{"formula": "Cd5NiO6", "sg": "C2/m", "xc": "GGA-PBEsol", "total magnetic moment per atom [μB/atom]": 0.17}
{"formula": "InGa3Al2N6", "sg": "Pmm2", "xc": "PET-OMAD-S+D3(BJ) (machine-learned potential)", "B_0 [GPa]": 182}
{"formula": "Mo6CoCu", "sg": "Pm-3", "xc": "r²SCAN", "remark": "doubtful", "largest on-site spin moment [μ_B]": 1.660}
{"formula": "RuAlCl6", "sg": "R-3m", "case": "-2% strain applied along the [0001] axis", "xc": "HSE", "remark": "not the ground state", "calculated band gap [eV]": 2.19}
{"formula": "HfTiNbSn", "sg": "P4mm", "xc": "r²SCAN", "phonon contribution to the basal-plane electrical resistivity at 300 K [μΩ cm]": 32.88, "c-axis resistivity due to electron-phonon scattering at 300 K [μΩ cm]": 40.63, "λ_ep": 0.440, "electronic MFP λ_e (T = 300 K) [nm]": 4.223}
{"formula": "Na3BiSb2Te6", "sg": "C2/m", "xc": "LDA", "remark": "doubtful: it includes the strain energy of another functional's geometry", "formation energy referenced to the R-3m phases of NaBiTe2 and NaSbTe2 [meV atom⁻¹]": 0.743}
{"formula": "MgCuP", "sg": "P4/nmm", "xc": "LDA", "remark": "doubtful: the gap is so narrow that the bands may be crossed or inverted", "calculated min. direct gap [eV]": 0.467}
{"formula": "BeHgZnTe3", "sg": "Imm2", "xc": "PET-OMAD-S (machine-learned potential)", "B_0 [GPa]": 49}
{"formula": "chalcopyrite magnesium silicon phosphide", "sg": "I-42d", "xc": "r²SCAN", "lattice parameter along the a axis [Å]": 5.722, "lattice parameter c [Å]": 10.19, "ρ [g/cc]": 2.276, "mean distance to the closest neighbouring atom [Å]": 2.326, "minimum first-shell distance around Si [Å]": 2.253, "maximum first-shell bond length around silicon [Å]": 2.253, "expt.": "a = 5.72, c = 10.12 Å (chalcopyrite, 298 K), density = 2.29 g/cm³ (chalcopyrite, from lattice constants)"}
{"formula": "Ni2Ta4S7O5", "sg": "Amm2", "xc": "GGA-PBEsol", "enthalpy of formation [eV/atom]": -1.34}
{"formula": "BaSrS2O8", "sg": "R-3", "case": "at a pressure of 15 GPa", "xc": "PBEsol0+SOC", "remark": "without LO-TO splitting", "maximum zone-center phonon frequency (no LO-TO splitting) [1/cm]": 1239}
{"formula": "KTlO2", "sg": "P-3m1", "xc": "r²SCAN", "V/N [Å3/atom]": 16.0}
{"formula": "MgHfO3", "sg": "R-3", "xc": "mBJ", "remark": "doubtful", "hole effective mass m_h* harmonically averaged over directions [m0]": 2.768}
{"formula": "RbK2F3", "sg": "Immm", "xc": "PET-MAD-S 1.6 (machine-learned potential)", "enthalpy of formation [eV/atom]": -2.87}
{"formula": "CsK2TlCl4", "sg": "P2/m", "xc": "r²SCAN", "minimum optical phonon frequency ω_min at the Γ point (imaginary modes negative) [1/cm]": 31.24, "mean electronic dielectric constant ε_∞": 2.635, "long-wavelength index of refraction (isotropic average)": 1.623}
{"formula": "CdHg2ZnTe4", "sg": "P-4m2", "case": "biaxially strained by -2% in the (110) plane", "xc": "HSE", "remark": "without LO-TO splitting", "maximum zone-center phonon frequency (no LO-TO splitting) [1/cm]": 175}
{"formula": "SrNiF6", "sg": "R-3m", "case": "at 16 GPa", "xc": "LDA", "remark": "without LO-TO splitting", "maximum zone-center phonon frequency (no LO-TO splitting) [1/cm]": 718}
{"formula": "Sr2SnGaSi", "sg": "Pm", "xc": "r²SCAN+SOC", "enthalpy of formation [eV/atom]": -0.55}
{"formula": "AuAl", "sg": "P213", "xc": "HSE", "minimum optical phonon frequency ω_min at the Γ point (imaginary modes negative) [1/cm]": 42.21}
{"formula": "Na2LiIrBr6", "sg": "P-3m1", "xc": "r²SCAN", "m_e* [m0]": 0.98}
{"formula": "HgCdZn2Se4", "sg": "Pmm2", "xc": "LDA", "minimum optical phonon frequency ω_min at the Γ point (imaginary modes negative) [1/cm]": 23.70}
{"formula": "YTiInGa", "sg": "F-43m", "case": "lattice fixed to that of YScInGa", "xc": "r²SCAN+D3(BJ)", "total magnetic moment per atom [μB/atom]": 0.47}
{"formula": "AgTaO3", "sg": "R-3c", "xc": "r²SCAN+rVV10", "remark": "doubtful: it includes the strain energy of another functional's geometry", "enthalpy of formation [eV/atom]": -2.30}
{"formula": "MnHfN2", "sg": "P3m1", "xc": "r²SCAN", "remark": "doubtful: a missing or small moment may come from starting with too little spin, or none", "DOS near E_F (about ±0.2 eV) [states/eV per atom]": 0.536, "mean Fermi speed [10⁵ m/s]": 3.199}